DFT results

With r2SCAN with HSE06 band edges, we obtain for a Nd-on-Ca substitution (Nd(Ca)) in PdCa2O4 in Pbam (remark: further charges may be stable) an emission linewidth at 300 K for hole capture by the 0 charge state of 0.49 eV.

Calculations on orthorhombic platinum dibismuthide (100) (terminated by Bi over Bi and 2 Pt) with r2SCAN+rVV10 yield a workfunction of 4.33 eV.

With r2SCAN, we obtain for the (101) surface of HfTiO4 in I41/a (ending in O over Hf) an outward relaxation of surface O atoms relative to the slab center of 0.05 Å.

With HSE06, we obtain for Ga2Ca2O5 (010) in Ima2 (terminated by a half layer of O over O, from the bulk band edges) an EA of 3.19 eV.

With r2SCAN+rVV10, we obtain for a neutral Au vacancy defect (v(Au)) in AuCsO in I4/mmm (Au-rich) a formation energy of 1.17 eV.

Calculations on a Se vacancy defect (v(Se)) in ScAgBaTe2Se in Cmcm with DD-RSH-CAM (remark: further charges may be stable; By its imaginary polar vibration the perfect crystal would distort at 0 K, and these numbers are for the undistorted form) yield a trap level Et − Ev (2+/+) of 0.48 eV, a trap depth Ec − Et (2+/+) of 0.95 eV, a trap level Et − Ev (+/0) of 0.55 eV and a trap depth Ec − Et (+/0) of 0.88 eV.

Calculations on CaB2C2 in I4/mcm with r2SCAN yield an energy above the hull (EAH) of 0.0 meV atom⁻¹, a cohesive energy of 6.37 eV/atom and a ρ_calc of 2.70 g/cm³.

Calculations on V5Sb4 (100) in I4/m (terminated by Sb over V) with r2SCAN yield an average surface stress (fxx + fyy)/2 (positive in tension) of 0.9 N/m.

With r2SCAN+rVV10, we obtain for HoNaSe2 (10-11) in R-3m (terminated by a half layer of Na over Se) (remark: 4f levels left out) a theoretical surface band gap of 2.20 eV.

Calculations on a Gd-on-Zr substitution (Gd(Zr)) in ordered Hf0.5Zr0.5O2 in P-1 with r2SCAN with HSE06 band edges yield an emission linewidth at 300 K for electron capture by the 0 charge state of 0.62 eV.

Calculations on interstitial O in CdZnO2 in Pna21 with HSE06 yield a trap level Et − Ev (+/0) of 0.74 eV and a trap depth Ec − Et (+/0) of 0.86 eV.

With r2SCAN, we obtain for a random solid solution of (Fe0.25Pd0.75)2MnAl in I4/mmm an alloy mixing energy E_mix of 40.3 meV atom⁻¹, an interaction parameter Ω of 0.429 eV per shared site, a ρ_calc of 7.93 g/cm³ and a deviation from Vegard's law, (V − V_Vegard)/V_Vegard of -0.9 %.